## tetragonal CuGa₃As₂Se₂(114) surface (P-4m2), CuGa₃As₂Se₂-terminated, with CuGa₃As₂Se₂ beneath, from the bulk band edges
r²SCAN results
electron affinity: 4.51 eV

## β-dimagnesium diphosphate(11-1) surface, terminated by half a plane of O, with half a plane of O and P beneath, from the bulk band edges
HSE results
electron affinity: 2.64 eV

## Bi6SnSe10 (R-3m), (0001) surface, ending in Se over Bi, Se, Bi, Se, Se, Bi, Se and Sn, from the bulk band edges
HSE results
electron affinity: 5.04 eV

## half-Heusler TiPtGe(100) surface, terminated by half a plane of Pt, with TiGe beneath, from the bulk band edges
HSE results
electron affinity: 3.33 eV